DFT results

crystal, space group, functional, lowest zone-centre optic mode frequency (negative when imaginary) [1/cm]
NaBrF6, R-3m, DFT-LDA, -135.9
ZrTa2Sr3O9, "P-3m1, trigonal", DFT (PBEsol), 62.31
Mo2W3Ta2, "R-3m, rhombohedral", PET-MAD-S 1.6 (machine-learned potential), 116.5
Ga2Lu6N, "Fm-3m, cubic", DFT (PBEsol), 23.45